Computed values

We ran BLYP on a neutral H interstitial in Zn3SSe2 (space group P3m1) (36-atom cell, from the pure elements) (remark: doubtful: it includes the strain energy of another functional's geometry) and found that its formation energy is 2.59 eV.